First-principles data

r²SCAN+U gives F3Ni (#15) a transport spin polarization for the optimal current direction of 0.0 %, a maximum altermagnetic spin splitting of 0.00 eV, an average AM spin splitting of 0.000 eV and an altermagnetic (AM) stabilisation energy ΔE = min(E_non-AM) − min(E_AM) of -56.6 meV per magnetic atom.
DFT-r2SCAN predicts that MnO(OH) (P21) has a transport spin polarization for the optimal current direction of 0.0 %, a maximum altermagnetic spin splitting of 0.00 eV, an average AM spin splitting of 0.000 eV and an altermagnetic (AM) stabilisation energy ΔE = min(E_non-AM) − min(E_AM) of -6.5 meV per magnetic atom.
r²SCAN+rVV10 predicts that AuCl5Cs2Nb2 (#139) has a transport spin polarization for the optimal current direction of 0.0 %, a maximum altermagnetic spin splitting of 0.00 eV, an average AM spin splitting of 0.000 eV and an altermagnetic (AM) stabilisation energy ΔE = min(E_non-AM) − min(E_AM) of -27.0 meV per magnetic atom.
r²SCAN+U predicts that Ca2Co2O5 (#62) has a transport spin polarization for the optimal current direction of 0.0 %, a maximum altermagnetic spin splitting of 0.00 eV and an average AM spin splitting of 0.000 eV.
r²SCAN+U gives CaNiO8Pd3 (#166) a transport spin polarization for the optimal current direction of 0.0 %, a maximum altermagnetic spin splitting of 0.00 eV and an average AM spin splitting of 0.000 eV.
DFT-r2SCAN gives AsFMn2 (#187) a transport spin polarization for the optimal current direction of 0.0 %, a maximum altermagnetic spin splitting of 0.15 eV and an altermagnetic (AM) stabilisation energy ΔE = min(E_non-AM) − min(E_AM) of 6.4 meV per magnetic atom.
DFT-r2SCAN predicts that NiAs-type FeN (P63/mmc) has a transport spin polarization for the optimal current direction of 0.0 %, a maximum altermagnetic spin splitting of 1.11 eV, an average AM spin splitting of 0.224 eV and an altermagnetic (AM) stabilisation energy ΔE = min(E_non-AM) − min(E_AM) of 18.1 meV per magnetic atom.
r²SCAN+U gives pyrochlore Mn2O7Sb2 a transport spin polarization for the optimal current direction of 0.0 %, a maximum altermagnetic spin splitting of 0.00 eV, an average AM spin splitting of 0.000 eV and an altermagnetic (AM) stabilisation energy ΔE = min(E_non-AM) − min(E_AM) of -0.7 meV per magnetic atom.
DFT-r2SCAN gives F4LiRu (#109) a transport spin polarization for the optimal current direction of 0.0 %, a maximum altermagnetic spin splitting of 0.00 eV, an average AM spin splitting of 0.000 eV and an altermagnetic (AM) stabilisation energy ΔE = min(E_non-AM) − min(E_AM) of -1.2 meV per magnetic atom.
DFT-r2SCAN gives NiO4Re (#14) a transport spin polarization for the optimal current direction of 0.0 %, a maximum altermagnetic spin splitting of 0.00 eV, an average AM spin splitting of 0.000 eV and an altermagnetic (AM) stabilisation energy ΔE = min(E_non-AM) − min(E_AM) of -29.5 meV per magnetic atom.
r²SCAN+U predicts that Cr2HMoO6 (#31) has a transport spin polarization for the optimal current direction of 0.0 %, a maximum altermagnetic spin splitting of 0.00 eV, an average AM spin splitting of 0.000 eV and an altermagnetic (AM) stabilisation energy ΔE = min(E_non-AM) − min(E_AM) of -19.3 meV per magnetic atom.
DFT-r2SCAN predicts that Co2O(SO4) (C2/m) has a transport spin polarization for the optimal current direction of 0.0 %, a maximum altermagnetic spin splitting of 0.00 eV, an average AM spin splitting of 0.000 eV and an altermagnetic (AM) stabilisation energy ΔE = min(E_non-AM) − min(E_AM) of -17.6 meV per magnetic atom.
r²SCAN+U gives Br4CoLi2 (#65) a transport spin polarization for the optimal current direction of 0.0 %, a maximum altermagnetic spin splitting of 0.00 eV and an average AM spin splitting of 0.000 eV.
r²SCAN+rVV10 predicts that CoMnN3P (#9) has a transport spin polarization for the optimal current direction of 0.0 %, a maximum altermagnetic spin splitting of 0.00 eV, an average AM spin splitting of 0.000 eV and an altermagnetic (AM) stabilisation energy ΔE = min(E_non-AM) − min(E_AM) of -50.5 meV per magnetic atom.
DFT-r2SCAN gives CrO2 (#122) a transport spin polarization for the optimal current direction of 0.0 %, a maximum altermagnetic spin splitting of 0.00 eV, an average AM spin splitting of 0.000 eV and an altermagnetic (AM) stabilisation energy ΔE = min(E_non-AM) − min(E_AM) of -105.4 meV per magnetic atom.
r²SCAN+U predicts that Ca2CoTeO6 (P21/c) has a transport spin polarization for the optimal current direction of 0.0 %, a maximum altermagnetic spin splitting of 0.00 eV, an average AM spin splitting of 0.000 eV and an altermagnetic (AM) stabilisation energy ΔE = min(E_non-AM) − min(E_AM) of -0.8 meV per magnetic atom.
DFT-r2SCAN predicts that As2Ba2Mn2O (#12) has a transport spin polarization for the optimal current direction of 0.0 %, a maximum altermagnetic spin splitting of 0.00 eV and an average AM spin splitting of 0.000 eV.
DFT-r2SCAN gives LiMn2NSe (#123) a transport spin polarization for the optimal current direction of 0.0 %, a maximum altermagnetic spin splitting of 0.00 eV, an average AM spin splitting of 0.000 eV and an altermagnetic (AM) stabilisation energy ΔE = min(E_non-AM) − min(E_AM) of -70.0 meV per magnetic atom.
r²SCAN+U gives AsCrCuO5 (#15) a transport spin polarization for the optimal current direction of 0.0 %, a maximum altermagnetic spin splitting of 0.00 eV, an average AM spin splitting of 0.000 eV and an altermagnetic (AM) stabilisation energy ΔE = min(E_non-AM) − min(E_AM) of -4.0 meV per magnetic atom.
r²SCAN+rVV10 predicts that Cs2Mn3Te4 (#72) has a transport spin polarization for the optimal current direction of 0.0 %, a maximum altermagnetic spin splitting of 0.00 eV, an average AM spin splitting of 0.000 eV and an altermagnetic (AM) stabilisation energy ΔE = min(E_non-AM) − min(E_AM) of -108.0 meV per magnetic atom.
DFT-r2SCAN gives Cu(OH)Cl (P21/c) a transport spin polarization for the optimal current direction of 0.0 %, a maximum altermagnetic spin splitting of 0.00 eV, an average AM spin splitting of 0.000 eV and an altermagnetic (AM) stabilisation energy ΔE = min(E_non-AM) − min(E_AM) of -2.0 meV per magnetic atom.
r²SCAN+U gives F6FeHf (#71) a transport spin polarization for the optimal current direction of 0.0 %, a maximum altermagnetic spin splitting of 0.00 eV and an average AM spin splitting of 0.000 eV.
r²SCAN+U predicts that BaLaCrTiO6 (F-43m) has a transport spin polarization for the optimal current direction of 0.0 %, a maximum altermagnetic spin splitting of 0.00 eV and an average AM spin splitting of 0.000 eV.
r²SCAN+U predicts that Cs4F12Fe2KLi (#166) has a transport spin polarization for the optimal current direction of 0.0 %, a maximum altermagnetic spin splitting of 0.00 eV and an average AM spin splitting of 0.000 eV.